First-principles data

Task: estimate the RPBE-D3//r2SCAN+rVV10 result for atomic H adsorbed on α-cristobalite SiO2(101) with 4.9 Si-CH3 per nm² (coverage 0.61 per nm²) (remark: not checked against measurements; at best metastable, as a reacted form is lower in r2SCAN+rVV10).
Answer: E_ads (negative for stable adsorption) -0.06 eV and adsorption energy referenced to half a gas-phase H₂ molecule 2.23 eV